H out-diffusion at the Ir(111) surface, 1.7 H atoms/nm², from its most stable site up to 2.15 Å deep to that on the surface by r²SCAN+rVV10 on rescaled rev-vdW-DF2 geometries -> overall barrier (without zero-point energy) 0.05 eV
CH2CO(ads) on Co(0001) by r²SCAN+rVV10//rev-vdW-DF2 (remark: the same calculation in rev-vdW-DF2 missed its lab check on binding energies) -> harmonic free energy of adsorption at 10 Pa (200 °C) -0.16 eV, harmonic free energy of adsorption at 10 Pa (300 °C) 0.11 eV, harmonic free energy of adsorption at 10 Pa (400 °C) 0.37 eV
β-silicon nitride (P63/m), nearest-neighbor Va_N–C_N pair, charge +1, spin 1/2, on the N site with 3 Si at a mean 1.74 Å and the N site with 3 Si at a mean 1.74 Å, about C1 symmetry, nucleus: Si with 2 N at 1.74 Å and 1 C at 1.85 Å, 1.85 Å from the atom with the most spin by r²SCAN on HSE06 geometries (remark: this charge is never the stable one; the isotropic part lacks core polarization) -> isotropic ²⁹Si hyperfine coupling a 34.4 MHz, axial ²⁹Si hyperfine coupling b (A∥ = a + 2b) 1.20 MHz
surface reaction W(CH3)Cl4(ads) + H(ads) → WCl4(ads) + CH4(ads) on W(110) by optB88-vdW//rev-vdW-DF2 (remark: this method puts whole depositions too far uphill) -> reaction energy (each species adsorbed separately) 0.19 eV
amorphous SiO2 with a methylated surface, used as a model of SiOCH, having 2.8 Si-CH3 and 1.4 OH per square nanometer, reaction O-H* + MoCl5 → O-MoCl4* + HCl at a full inhibitor layer of acetic acid (bound by AcOH + OH* → C2H3O2* + H2O; 0.7 per nm²), 1.45 nm² cell by HSE06-D3(BJ)//r²SCAN+rVV10 (remark: not checked against measurements; one patch of a glass that a learned potential made; the slab may have a lower form) -> transition-state energy (relative to the separated reactants) 1.62 eV, activation barrier (from the adsorbed state) 2.28 eV, shift of the transition-state energy by the inhibitor (inhibited less uninhibited surface, each at its best site) 1.84 eV, reaction energy (from the separated reactants to the adsorbed products) -0.41 eV, reaction energy (from the separated reactants to the separated products) -0.07 eV
TaC (Fm-3m), Cl trapped at a vacancy of Ta, Cl next to 5 Ta and 9 C, host C displaced off the lattice sites, including the vacancy's formation, Cl taken from HCl with release of H2, removed Ta referred to the pure element by RPBE on rescaled r²SCAN geometries (remark: not checked against measurements) -> solution energy (without zero-point energy) 8.16 eV, solution energy (with zero-point energy from r2SCAN) 8.17 eV
the reaction SiBrCl3* → SiCl3* + Br* on Si/Ti-terminated C54-TiSi2(131) (axes a < b < c) by rev-vdW-DF2 (remark: this method missed its lab check; no saddle was found on the path) -> energy of the proposed path's top above the adsorbed reactant 0.01 eV, energy of the proposed path's top relative to the gas-phase reactant -0.92 eV
gas-phase abstraction Ru(PhEt)(chd) + OH → Ru(cyclo[CH2CHCHCHCHCH])(PhEt) + H2O, PhEt: ethylbenzene, chd: 1,3-cyclohexadiene by ωB97X-D3(BJ) -> activation entropy at 298 K and 1 bar (from separated reactants, doublet path) -149.7 J/(mol K), zero-point contribution to the activation enthalpy (from separated reactants, doublet path) -3.0 kJ/mol
Hf0.5Zr0.5O2 in the polar orthorhombic Pca2_1 structure with La replacing 12.5% and Si replacing 6.25% of the cations, charge-balanced by vacancies on 3.12% of the O sites, stress-free, one quasi-random Hf13Zr13La4Si2O62 cell, single domain, axis 1 the long one and 3 along the polarization as counted from fluorite by r2SCAN meta-GGA (remark: not checked against measurements; the polar phase is strongly distorted; functionals disagree widely) -> piezoelectric constant e33 0.39 C/m²
In_i in CDO (SiCOH), CH3/Si = 2/3, charge 0, mean over cells' lowest sites by r2SCAN meta-GGA (remark: not checked against measurements; the glass is a bond-switching model) -> solution energy (against bulk In) 2.17 eV, solution energy (against a free In atom) -0.23 eV
otherwise H-passivated Si(001)-2×1 surface with rebonded SB steps, reaction SiH2Cl2(g) → SiHCl2* + H* (dissociative adsorption; SiHCl2 goes to the Ge atom and H to the Si atom) at two neighbouring rebonded atoms at a step's foot (bare Si and bare Ge), 4.73 nm² cell by r²SCAN+rVV10 -> zero-point correction to the adsorption energy before reaction 0.01 eV, zero-point correction to the reaction energy (from the separated reactants to the product) 0.02 eV
gas-phase reaction AuMe(OH2) → AuMe + H2O by a collision-limit estimate on ωB97M-V//PBE0-D3(BJ) (remark: not checked against measurements) -> log10 of an upper bound on the high-pressure rate constant in s⁻¹ (200 °C) 8.4, log10 of an upper bound on the high-pressure rate constant in s⁻¹ (300 °C) 9.7, log10 of an upper bound on the high-pressure rate constant in s⁻¹ (400 °C) 10.6
monoclinic hafnia (P21/c), nearest-neighbor Sn_Hf–Al_Hf pair, charge -3 by r2SCAN meta-GGA (remark: such values missed their lab check) -> initial-state O 1s binding-energy shift from the perfect crystal (one atom 0.9 Å from the defect's centre) -1.14 eV, initial-state O 1s binding-energy shift from the perfect crystal (one atom 2.1 Å from the defect's centre) -0.67 eV, initial-state O 1s binding-energy shift from the perfect crystal (one atom 2.3 Å from the defect's centre) -0.74 eV, initial-state O 1s binding-energy shift from the perfect crystal (one atom 2.7 Å from the defect's centre) -0.97 eV, initial-state O 1s binding-energy shift from the perfect crystal (one atom 3.1 Å from the defect's centre) -0.83 eV, initial-state O 1s binding-energy shift from the perfect crystal (one atom 3.2 Å from the defect's centre, the 3rd highest in value of 3 sorts there) -0.84 eV
the gas-phase dissociative electron attachment e⁻ + ZrClBr3 → ZrBr3 + Cl⁻ by ωB97M-V//ωB97X-D3(BJ) (remark: not checked against measurements) -> thermochemical threshold energy at 0 K 1.24 eV
amorphous phase of In-Ga-Zn-O with 4:2:3 cation stoichiometry, Ga atom (bonded to 5 O at 1.88 to 2.06 Å), defect-free, quenched sample 6 by r2SCAN meta-GGA (remark: such values missed their lab check; a learned potential made the glass) -> quadrupole coupling C_Q of ⁷¹Ga 6.4 MHz, field-gradient asymmetry η 0.66
shandite-type Sn2Ni3S2 (R-3m), r2SCAN structure by PBEsol + Boltzmann transport with a constant mean free path (remark: the same calculation in r2SCAN missed its lab check) -> ordinary weak-field Hall coefficient at 295 K (negative if electron-like) (field along a) -2.43 ×10⁻¹⁰ m³/C, ordinary weak-field Hall coefficient at 295 K (negative if electron-like) (field along c) -5.11 ×10⁻¹⁰ m³/C, ordinary weak-field Hall coefficient at 295 K (negative if electron-like) (averaged over directions) -3.33 ×10⁻¹⁰ m³/C
AgMo6Se8 (R-3), r2SCAN structure by r²SCAN + Boltzmann transport with a constant mean free path (remark: not checked against measurements) -> transverse orbital magnetoresistance Δρ/ρ (averaged over three axes, with field times mean free path at 100 T nm) 1.5 %, transverse orbital magnetoresistance Δρ/ρ (averaged over three axes, with field times mean free path at 1000 T nm) 49 %, longitudinal orbital magnetoresistance Δρ/ρ (averaged over three axes, with field times mean free path at 100 T nm) 0.98 %, longitudinal orbital magnetoresistance Δρ/ρ (averaged over three axes, with field times mean free path at 1000 T nm) 25 %
a-Al2O3 (7.2 OH/nm²), C atom (in C2H5Zn; bonded to 3 H and C) of reacted ZnEt2 (split into C2H5Zn (on O) and C2H5 (on Al)), coverage 0.45 per nm² by r²SCAN+rVV10 (remark: one small patch, and a learned potential made the glass; the surface is metastable, as it has a lower form; other products may be lower) -> shortest bond length C-H 1.09 Å, longest bond length C-H 1.10 Å, bond length C-C 1.53 Å, height above the adsorbate-free surface's top heavy atom 1.4 Å
cubic gallium(III) arsenide (F-43m), P substituting for Ga at the As core of a 90° Shockley partial, Burgers vector 1/6⟨112⟩, line along ⟨110⟩, glide plane (111), core structure: glide set, with the double-period reconstruction, one defect per 16.0 Å of line by r2SCAN meta-GGA (remark: this method missed its lab check in Si; the core shifts or is rebuilt, so it depends on the defects' spacing; includes the potential of a charged line, which depends on the cell) -> binding energy to the dislocation (positive if they attract, Fermi level 0.2 eV above the valence band) 0.58 eV, binding energy to the dislocation (positive if they attract, Fermi level 0.82 eV above the valence band) 2.13 eV
amorphous In-Ga-O with In:Ga = 2:1, O atom (bonded to 1 In and 2 Ga at 1.83 to 2.16 Å), defect-free, quenched sample 2 by LAK on r²SCAN geometries (remark: such values missed their lab check; a learned potential made the glass) -> quadrupole coupling C_Q of ¹⁷O 3.11 MHz
interstitial Zn in porous organosilicate glass (SiCOH) (methyl:Si ratio 2:3), charge +1, Fermi level at mid-gap, mean over cells' lowest sites by HSE06 on r²SCAN geometries (remark: not checked against measurements; the glass is a bond-switching model) -> solution energy (against a free Zn atom) 0.98 eV
the reaction CH3NH* → CH3* + NH* on Mo/N-terminated β-Mo2N(001) by rev-vdW-DF2 (remark: not checked against measurements) -> reaction energy (each species adsorbed separately) -0.50 eV
gaseous ZnMe2(thf)⁺, doublet, cation of: dimethyl(tetrahydrofuran)zinc by ωB97X-D3(BJ) -> shortest Zn-C distance (center to ligand) 1.959 Å, longest Zn-C distance (center to ligand) 2.198 Å, Zn-O distance 1.950 Å, C-Zn-C angle 107 degrees, smallest C-Zn-O angle 106 degrees, largest C-Zn-O angle 147 degrees
zincblende boron nitride, point defect C_N, charge 0, spin 1/2, about C3v symmetry by HSE06 hybrid DFT -> net spin on all the B atoms 0.22 electrons, net spin on all the C atoms 0.38 electrons, net spin on all the N atoms 0.40 electrons